formula & space group & system & theory & static frequency of the lowest optical mode at Γ at 300 K by SCPH in a learned potential [cm⁻¹] \\
\hline
KP$_{4}$Pd$_{3}$ & P6/mmm & temperature: 300 & PET-OMAD, anharmonic (SCPH), static frequency at 300 K (on a structure that the potential relaxed and DFT didn't) & 43 \\
CaF$_{3}$K & R$\bar{3}$c & temperature: 300 & PET-OMAD, anharmonic (SCPH), static frequency at 300 K (on a structure that the potential relaxed and DFT didn't) & 28 \\
Ge$_{2}$LiSbTe$_{4}$ & Cm & temperature: 300 & PET-OMAD, anharmonic (SCPH), static frequency at 300 K (on a structure that the potential relaxed and DFT didn't) & 37 \\
ordered Ge$_{0.5}$Si$_{0.5}$ & P6$_{3}$mc & temperature: 300 & PET-OMAD, anharmonic (SCPH), static frequency at 300 K, on a structure that the potential relaxed and DFT didn't & 61 \\
LiCd4P3 & I-4m2 & temperature: 300 & PET-OMAD, anharmonic (SCPH), static frequency at 300 K (on a structure that the potential relaxed and DFT didn't) & 32 \\
AgCaCl$_{3}$ & C2/m & temperature: 300 & PET-OMAD, anharmonic (SCPH), static frequency at 300 K (on a structure that the potential relaxed and DFT didn't) & 19 \\
PbSnGe2Te4 & R3m & temperature: 300 & PET-OMAD, anharmonic (SCPH), static frequency at 300 K (on a structure that the potential relaxed and DFT didn't) & 35 \\
Si & Fd$\bar{3}$m & temperature: 300 & PET-OMAD, anharmonic (SCPH), static frequency at 300 K, on a structure that the potential relaxed and DFT didn't & 493 \\
AlGaSb$_{2}$Sn & Pnma & temperature: 300 & PET-MAD, anharmonic (SCPH), static frequency at 300 K, on a structure that the potential relaxed and DFT didn't & 25 \\
LaOSbZn & P4/nmm & temperature: 300 & PET-MAD, anharmonic (SCPH), static frequency at 300 K, on a structure that the potential relaxed and DFT didn't & 54 \\
PbBr2 & Fm-3m & temperature: 300 & PET-OMAD, anharmonic (SCPH), static frequency at 300 K (on a structure that the potential relaxed and DFT didn't) & 49 \\
AgBiF4 & P4/mmm & temperature: 300 & PET-OMAD, anharmonic (SCPH), static frequency at 300 K (on a structure that the potential relaxed and DFT didn't) & 61 \\
H$_{3}$PdSr & Pm$\bar{3}$m & temperature: 300 & PET-MAD, anharmonic (SCPH), static frequency at 300 K, on a structure that the potential relaxed and DFT didn't & 122 \\
elpasolite Cs2NaLaCl6 & Fm-3m & temperature: 300 & PET-OMat, anharmonic (SCPH), static frequency at 300 K (on a structure that the potential relaxed and DFT didn't) & -8 \\
CsSnVO4 & P3m1 & temperature: 300 & PET-OMAD, anharmonic (SCPH), static frequency at 300 K, on a structure that the potential relaxed and DFT didn't & 41 \\
B$_{2}$O$_{6}$S & Ibam & temperature: 300 & PET-OMAD, anharmonic (SCPH), static frequency at 300 K, on a structure that the potential relaxed and DFT didn't & 52 \\
CdNaSb & P6$_{3}$mc & temperature: 300 & PET-OMAD, anharmonic (SCPH), static frequency at 300 K (on a structure that the potential relaxed and DFT didn't) & 57 \\
Br$_{3}$CaK & R$\bar{3}$c & temperature: 300 & PET-OMAD, anharmonic (SCPH), static frequency at 300 K (on a structure that the potential relaxed and DFT didn't) & -3 \\
Br$_{2}$CsCu & I$\bar{4}$m2 & temperature: 300 & PET-OMAD, anharmonic (SCPH), static frequency at 300 K (on a structure that the potential relaxed and DFT didn't) & 56 \\
AgI & Fm-3m & temperature: 300 & PET-MAD, anharmonic (SCPH), static frequency at 300 K (on a structure that the potential relaxed and DFT didn't) & 42 \\
CuNaSe & Cmcm & temperature: 300 & PET-MAD, anharmonic (SCPH), static frequency at 300 K, on a structure that the potential relaxed and DFT didn't & 48 \\
defect chalcopyrite HgIn$_{2}$Se$_{4}$ & - & temperature: 300 & PET-OMAD, anharmonic (SCPH), static frequency at 300 K, on a structure that the potential relaxed and DFT didn't & 42 \\
AlCsO$_{4}$Si & F$\bar{4}$3m & temperature: 300 & PET-MAD, anharmonic (SCPH), static frequency at 300 K, on a structure that the potential relaxed and DFT didn't & 111 \\
ZrPdSn & F-43m & temperature: 300 & PET-OMAD, anharmonic (SCPH), static frequency at 300 K, on a structure that the potential relaxed and DFT didn't & 171 \\
F$_{2}$La$_{3}$Si$_{3}$ & Cmcm & temperature: 300 & PET-OMat, anharmonic (SCPH), static frequency at 300 K, on a structure that the potential relaxed and DFT didn't & 41 \\
Cu2ScInO4 & R-3m & temperature: 300 & PET-MAD, anharmonic (SCPH), static frequency at 300 K, on a structure that the potential relaxed and DFT didn't & 45 \\
BBa$_{4}$H$_{2}$N$_{3}$ & R$\bar{3}$m & temperature: 300 & PET-OMat, anharmonic (SCPH), static frequency at 300 K, on a structure that the potential relaxed and DFT didn't & 20 \\
CsNa$_{2}$O$_{4}$Rb & P$\bar{3}$m1 & temperature: 300 & PET-OMAD, anharmonic (SCPH), static frequency at 300 K (on a structure that the potential relaxed and DFT didn't) & 49 \\
Ca4Cu3In2P5 & P-6m2 & temperature: 300 & PET-MAD, anharmonic (SCPH), static frequency at 300 K, on a structure that the potential relaxed and DFT didn't & 41 \\
HN$_{3}$Sr$_{3}$Th & Pm$\bar{3}$m & temperature: 300 & PET-OMat, anharmonic (SCPH), static frequency at 300 K, on a structure that the potential relaxed and DFT didn't & -80 \\
GeHLaMg & P4/nmm & temperature: 300 & PET-OMat, anharmonic (SCPH), static frequency at 300 K, on a structure that the potential relaxed and DFT didn't & 95 \\
TlBr & P63/mmc & temperature: 300 & PET-OMAD, anharmonic (SCPH), static frequency at 300 K (on a structure that the potential relaxed and DFT didn't) & 19 \\